Relaxed structures from a DFT study of these cases:
- tetrakis(ethylmethylamido)hafnium adsorbed on Ru(0001), with a full layer of H in fcc hollows
- the reaction Hf(NEtMe)4 → C12H31HfN4* + H* (by C-H scission; Hf(NEtMe)4 = tetrakis(ethylmethylamido)hafnium) on Ru(0001), with a full layer of H in fcc hollows
- the reaction Hf(NEtMe)4 → Hf(NEtMe)3* + NEtMe* (Hf(NEtMe)4 = tetrakis(ethylmethylamido)hafnium) on Ru(0001), with a full layer of H in fcc hollows

They can include metastable forms and reference structures, such as a clean host or a free molecule. Learned potentials proposed many of the starting structures, and made any amorphous part.

A slab (C12H48HfN4Ru64), relaxed in r2SCAN+rVV10 with the first 32 atoms held:
129
Lattice="10.788 0 0 -5.394 9.3427 0 0 0 30" pbc="T T F"
Ru 0 1.557 6
Ru 2.697 1.557 6
Ru 5.394 1.557 6
Ru 8.091 1.557 6
Ru -1.348 3.893 6
Ru 1.348 3.893 6
Ru 4.045 3.893 6
Ru 6.743 3.893 6
Ru -2.697 6.228 6
Ru 0 6.228 6
Ru 2.697 6.228 6
Ru 5.394 6.228 6
Ru -4.045 8.564 6
Ru -1.348 8.564 6
Ru 1.348 8.564 6
Ru 4.045 8.564 6
Ru 1.348 0.779 8.126
Ru 4.045 0.779 8.126
Ru 6.743 0.779 8.126
Ru 9.44 0.779 8.126
Ru 0 3.114 8.126
Ru 2.697 3.114 8.126
Ru 5.394 3.114 8.126
Ru 8.091 3.114 8.126
Ru -1.348 5.45 8.126
Ru 1.348 5.45 8.126
Ru 4.045 5.45 8.126
Ru 6.743 5.45 8.126
Ru -2.697 7.786 8.126
Ru 0 7.786 8.126
Ru 2.697 7.786 8.126
Ru 5.394 7.786 8.126
Ru -0.001 1.553 10.234
Ru 2.692 1.557 10.232
Ru 5.391 1.557 10.227
Ru 8.09 1.557 10.233
Ru -1.351 3.894 10.229
Ru 1.346 3.897 10.23
Ru 4.044 3.896 10.232
Ru 6.74 3.899 10.233
Ru -2.706 6.234 10.228
Ru -0.002 6.231 10.23
Ru 2.699 6.231 10.231
Ru 5.392 6.242 10.245
Ru -4.058 8.56 10.247
Ru -1.354 8.566 10.232
Ru 1.348 8.564 10.231
Ru 4.05 8.563 10.244
Ru 1.347 0.798 12.334
Ru 4.051 0.786 12.334
Ru 6.737 0.782 12.334
Ru 9.433 0.797 12.333
Ru -0.002 3.119 12.339
Ru 2.697 3.117 12.34
Ru 5.392 3.108 12.333
Ru 8.088 3.115 12.337
Ru -1.348 5.45 12.332
Ru 4.029 5.441 12.325
Ru 6.755 5.442 12.334
Ru 1.345 5.452 12.34
Ru -2.686 7.781 12.338
Ru 0.001 7.789 12.338
Ru 2.677 7.784 12.335
Ru 5.389 7.785 12.608
H 5.415 4.664 13.334
H -2.694 9.335 13.349
H 5.384 0.003 13.38
H -0.003 0.085 13.382
H 4.041 2.338 13.384
H 6.742 2.336 13.38
H -1.347 2.36 13.369
H 1.348 2.362 13.372
H -0.006 4.676 13.377
H 2.68 4.66 13.374
H 8.088 4.661 13.369
H -3.965 6.965 13.387
H -1.333 7.011 13.361
H 1.333 7.013 13.373
H 3.955 6.973 13.373
H 2.695 9.33 13.355
H 5.389 7.771 14.289
H 4.4 5.534 15.034
H 1.344 0.949 15.192
H 8.52 1.158 15.169
H -1.936 5.792 15.257
H 1.443 8.801 15.425
H 2.057 6.394 15.621
H -1.579 8.215 15.671
H 3.012 0.843 15.762
H 5.274 4.207 15.772
C -2.531 7.726 15.898
C 1.982 0.558 15.991
C 4.503 4.965 15.965
C 8.942 0.812 16.119
H 10.017 1.051 16.089
H 3.546 4.448 16.126
H 7.275 5.821 16.091
C -2.513 6.256 16.061
N -3.57 8.453 16.078
C 1.909 8.42 16.347
N 3.325 8.734 16.327
H 0.56 6.745 16.474
C 1.636 6.934 16.472
Hf 5.077 7.787 16.601
H 1.671 1.004 16.94
H 8.505 1.418 16.928
H -1.999 6.014 17
N 4.824 5.849 17.073
H 1.43 8.964 17.181
H 2.064 6.526 17.391
H 6.106 3.512 17.814
H 3.881 4.57 18.426
C 4.802 5.17 18.358
H -3.586 7.313 18.479
N 5.491 8.5 18.461
C 6.007 4.264 18.6
H 6.929 4.848 18.626
H 9.255 0.44 18.711
H -3.311 8.969 19.005
H 4.747 5.926 19.143
C -4.024 8.126 19.069
C 10.161 0.144 19.236
H -0.02 1.047 19.413
H 5.909 3.739 19.553
H 4.466 9.103 20.218
C -4.097 7.669 20.524
H 5.979 6.852 20.648
H -3.115 7.316 20.845
H -4.389 8.48 21.19

A slab (C12H48HfN4Ru64), relaxed in r2SCAN+rVV10 with the first 32 atoms held:
129
Lattice="10.788 0 0 -5.394 9.3427 0 0 0 30" pbc="T T F"
Ru 0 1.557 6
Ru 2.697 1.557 6
Ru 5.394 1.557 6
Ru 8.091 1.557 6
Ru -1.348 3.893 6
Ru 1.348 3.893 6
Ru 4.045 3.893 6
Ru 6.743 3.893 6
Ru -2.697 6.228 6
Ru 0 6.228 6
Ru 2.697 6.228 6
Ru 5.394 6.228 6
Ru -4.045 8.564 6
Ru -1.348 8.564 6
Ru 1.348 8.564 6
Ru 4.045 8.564 6
Ru 1.348 0.779 8.126
Ru 4.045 0.779 8.126
Ru 6.743 0.779 8.126
Ru 9.44 0.779 8.126
Ru 0 3.114 8.126
Ru 2.697 3.114 8.126
Ru 5.394 3.114 8.126
Ru 8.091 3.114 8.126
Ru -1.348 5.45 8.126
Ru 1.348 5.45 8.126
Ru 4.045 5.45 8.126
Ru 6.743 5.45 8.126
Ru -2.697 7.786 8.126
Ru 0 7.786 8.126
Ru 2.697 7.786 8.126
Ru 5.394 7.786 8.126
Ru -0.002 1.559 10.236
Ru 2.693 1.56 10.239
Ru 5.391 1.561 10.235
Ru 8.088 1.56 10.234
Ru -1.352 3.895 10.234
Ru 1.346 3.895 10.235
Ru 4.042 3.894 10.239
Ru 6.739 3.895 10.236
Ru -2.699 6.23 10.23
Ru -0.003 6.231 10.237
Ru 2.694 6.229 10.234
Ru 5.392 6.231 10.232
Ru -4.048 8.566 10.235
Ru -1.351 8.567 10.236
Ru 1.343 8.567 10.232
Ru 4.043 8.567 10.234
Ru 1.344 0.781 12.346
Ru 4.045 0.78 12.343
Ru 6.74 0.781 12.344
Ru 9.435 0.779 12.341
Ru 0 3.116 12.343
Ru 5.394 3.112 12.35
Ru 8.089 3.116 12.344
Ru 1.35 5.45 12.345
Ru -1.352 5.452 12.346
Ru 4.041 5.454 12.339
Ru 6.746 5.455 12.339
Ru -2.699 7.782 12.343
Ru -0.003 7.788 12.343
Ru 2.695 7.787 12.34
Ru 5.393 7.789 12.34
Ru 2.693 3.118 12.355
H 5.409 4.687 13.346
H 5.395 0.008 13.381
H 4.022 2.333 13.373
H 6.762 2.326 13.38
H 9.432 2.342 13.367
H 1.345 2.35 13.385
H -0.006 4.672 13.376
H 2.698 4.669 13.39
H 8.085 4.67 13.382
H -1.352 7.006 13.384
H 1.355 7.005 13.368
H 4.038 7.032 13.363
H 6.736 7.012 13.385
H -2.686 9.331 13.361
H 2.69 9.339 13.378
H 5.373 9.331 13.37
H 1.299 0.599 15.123
H 5.303 3.245 15.076
H 4.618 5.788 15.121
H -0.601 2.006 15.449
H 1.23 5.504 15.528
H 0.482 7.847 15.456
H 3.654 1.274 15.554
H 6.873 4.933 15.976
H -2.003 8.93 15.979
H -0.411 5.637 16.132
C 3.127 0.612 16.247
C 1.631 0.822 16.154
C 5.287 3.444 16.169
C 4.298 5.656 16.164
H 7.427 3.297 16.309
H 3.358 6.197 16.286
C 0.637 5.893 16.374
C 0.773 7.412 16.415
N 1.217 2.155 16.523
C -0.231 2.27 16.451
C 6.648 4.027 16.542
N 4.132 4.256 16.502
H 5.177 2.467 16.648
H 1.801 7.715 16.629
H -0.559 3.286 16.675
H 1.109 0.082 16.788
H 5.047 6.159 16.794
H -0.721 1.588 17.164
H 0.127 7.843 17.182
H 3.496 0.797 17.263
Hf 2.337 3.659 17.359
H 6.704 4.26 17.608
N 1.056 5.213 17.591
H -0.796 5.458 18.578
C 0.284 5.578 18.76
H 1.511 1.236 19.008
H 4.726 4.857 18.997
H 0.449 6.618 19.07
N 2.686 2.965 19.247
H 3.232 5.648 19.514
H 0.556 4.935 19.599
C 2.117 1.735 19.766
C 4.033 4.973 19.832
H 2.901 1.034 20.093
C 3.475 3.63 20.271
H 1.476 1.928 20.639
H 4.303 2.976 20.593
H 4.564 5.451 20.656
H 2.847 3.776 21.166
